First-principles data

When the (Si_Al + Mg_Al) complex in α-Al2O3 (charge -1, spin 1/2, about C1 symmetry, nucleus: O with 3 Al at 1.79 to 1.92 Å, 2.32 Å from the atom with the most spin) is calculated with PBEsol on HSE06 geometries (remark: this charge is never the stable one), the Fermi contact hyperfine coupling a_iso of ¹⁷O is -87.7 MHz, the A_dip(¹⁷O) (A∥ = A_iso + 2A_dip) is -10.2 MHz, the quadrupolar coupling constant χ of oxygen-17 is 2.08 MHz and the Voronoi atomic spin population ρ is 0.079 electrons.
When the (Sn_Hf + N_O) complex in monoclinic HfO2 (space group P21/c) (charge +2, spin 1/2, on the O site with 3 Hf at a mean 2.08 Å, about C1 symmetry, nucleus: O with 3 Hf at 2.05 to 2.15 Å, 2.6 Å from the atom with the most spin) is calculated with DFT-HSE06, the Fermi contact hyperfine coupling a_iso of ¹⁷O is -6.15 MHz, the A_dip(¹⁷O) (A∥ = A_iso + 2A_dip) is -5.43 MHz, the Voronoi atomic spin population ρ is 0.032 electrons, the atomic s spin population ρ_s (PAW sphere) is 0.001 electrons and the atomic p spin population ρ_p (PAW sphere) is 0.026 electrons.